- W2MoSi6 [Fmmm], neutral W vacancy, 27-atom cell: DFT (PBE) DOS near E<sub>F</sub> (about ±0.4 eV) 0.165 states/eV per atom
- LiSr<sub>2</sub>Ge<sub>3</sub> (lithium strontium germanide) [No. 58], neutral missing Ge atom (4-fold site), 48-atom host supercell: DFT (PBEsol) DOS near E<sub>F</sub> (about ±0.4 eV) 0.288 states/eV per atom
- Nb6InSn [Pm-3], neutral In-on-Sn antisite, 32-atom cell: DFT (PBE) DOS near E<sub>F</sub> (about ±0.4 eV) 1.218 states/eV per atom
- AuZn intermetallic [No. 194], neutral missing Au atom, 32-atom host supercell: DFT (PBEsol) (remark: doubtful: the k-mesh, or the interpolation on it, may be too coarse) DOS near E<sub>F</sub> (about ±0.4 eV) 0.277 states/eV per atom
- ZrTiSi2 [Pmc21]: DFT (r2SCAN) DOS near E<sub>F</sub> (about ±0.4 eV) 0.355 states/eV per atom
- Cd<sub>2</sub>SSe [No. 166], Br on the Se site, doped with 14.3% bromine: optB86b-vdW DOS near E<sub>F</sub> (about ±0.4 eV) 0.076 states/eV per atom
- Pd<sub>2</sub>NiCoGe<sub>2</sub>Si<sub>2</sub> [No. 6]: RPBE DOS near E<sub>F</sub> (about ±0.4 eV) 0.355 states/eV per atom
- TiSb<sub>2</sub> (titanium antimonide) [No. 140]: DFT (r2SCAN) (remark: doubtful: the average over energy may be far from the value at the Fermi level itself, and can even change the other way) DOS near E<sub>F</sub> (about ±0.4 eV) 0.379 states/eV per atom
- Fe2CoPt2Ni3 [C2/m]: vdW-DF-cx DOS near E<sub>F</sub> (about ±0.4 eV) 0.913 states/eV per atom, spin polarisation in the vicinity of the Fermi level -55.27 %, largest atomic spin magnetic moment 2.956 μ_B
- InGaP<sub>2</sub> (indium gallium phosphide) [No. 166], O on the P site, 1 in every 14 substituted: DFT (PBEsol) DOS near E<sub>F</sub> (about ±0.4 eV) 0.407 states/eV per atom
- TiAu4 [I4/m]: DFT (PBE) (remark: doubtful) DOS near E<sub>F</sub> (about ±0.4 eV) 0.505 states/eV per atom
- Ti<sub>3</sub>Ta<sub>3</sub>Al<sub>2</sub>C<sub>4</sub> (titanium tantalum aluminum carbide) [No. 156], Nb on the Ti site (site 3 of 3), 1 in every 12 substituted: DFT (PBEsol) DOS near E<sub>F</sub> (about ±0.4 eV) 0.337 states/eV per atom
- MnZnTe<sub>2</sub> (manganese zinc telluride) [No. 58]: DFT-LDA DOS near E<sub>F</sub> (about ±0.4 eV) 0.757 states/eV per atom, spin polarisation in the vicinity of the Fermi level -43.15 %, largest atomic spin magnetic moment 2.717 μ_B
- HfZr4N5 [I4/m], neutral N interstitial, 30-atom cell: DFT (r2SCAN) DOS near E<sub>F</sub> (about ±0.4 eV) 0.268 states/eV per atom
- W<sub>3</sub>Mo<sub>4</sub> intermetallic [No. 160], Cr on the W site (next to 4 Mo and 4 W), 1 in every 12 substituted: DFT (PBEsol) DOS near E<sub>F</sub> (about ±0.4 eV) 0.584 states/eV per atom
- Li<sub>2</sub>RhPtGa<sub>4</sub> intermetallic [No. 166], +2% biaxial strain in the (0001) plane ({111} of the parent cubic lattice): rev-vdW-DF2 DOS near E<sub>F</sub> (about ±0.4 eV) 0.328 states/eV per atom
- W<sub>3</sub>MoSi<sub>8</sub> (tungsten molybdenum silicide) [No. 10], neutral W-on-Si antisite (site 3 of 4), 24-atom host supercell: DFT (r2SCAN) DOS near E<sub>F</sub> (about ±0.4 eV) 0.311 states/eV per atom
- Nb3CoNi7 [Cm]: DFT (PBEsol) DOS near E<sub>F</sub> (about ±0.4 eV) 0.686 states/eV per atom
- V3Co2NiSi3 [P3m1], neutral Si vacancy (next to 1 Co and 3 Ni), 36-atom cell: r2SCAN+rVV10 DOS near E<sub>F</sub> (about ±0.4 eV) 0.519 states/eV per atom, spin polarisation in the vicinity of the Fermi level 29.16 %, net spin magnetisation per cell 4.408 μ_B, largest atomic spin magnetic moment 1.051 μ_B
- L12 ZnPt<sub>3</sub>, Au on the Pt site, 1 in every 24 substituted: DFT (PBEsol) DOS near E<sub>F</sub> (about ±0.4 eV) 0.753 states/eV per atom
- Si<sub>2</sub>CGe [No. 26], P on the Ge site, doped with 25% phosphorus: r2SCAN+SOC DOS near E<sub>F</sub> (about ±0.4 eV) 0.162 states/eV per atom
- VSe (vanadium selenide) [No. 194]: DFT (PBE) (remark: not the ground state) DOS near E<sub>F</sub> (about ±0.4 eV) 0.758 states/eV per atom, spin polarisation in the vicinity of the Fermi level 52.20 %, largest atomic spin magnetic moment 2.648 μ_B
- NiAl intermetallic [No. 123], biaxially strained by -1% in the (001) plane: DFT (PBEsol) DOS near E<sub>F</sub> (about ±0.4 eV) 0.439 states/eV per atom
- Ti<sub>2</sub>NbRu<sub>4</sub>Al intermetallic [No. 166], Zn on the Al site, 1 in every 4 substituted: DFT (PBE) DOS near E<sub>F</sub> (about ±0.4 eV) 0.255 states/eV per atom